Calculated properties

Formula	Case	Theory	Remark	¹⁷O C_Q [MHz]
amorphous InGaZnO<sub>4</sub>	O atom (bonded to 1 In, 1 Ga and 1 Zn; 2.75 Å from the defect) at interstitial H (charge -1; as H on metal; nearest metals Zn at 1.6 Å, In at 2.1 Å, Zn at 2.8 Å, In at 3.0 Å and Ga at 3.3 Å)	LAK on r2SCAN geometries	such values missed their lab check; a learned potential made the glass; usually not the lowest form at this charge	4.93